Calculations on TiNbN2 (P4/mmm) (+0.8% biaxial strain in the (001) plane) with vdW-DF-cx yield a volume per atom of 10.3 Å³ per atom.

Calculations on VSn2Se6 (C2/m) (+2% uniaxial strain along [010]) with r²SCAN+D3(BJ) (remark: doubtful: the k-mesh, or the interpolation on it, may be too coarse) yield a magnetization M of 0.13 μ_B/atom.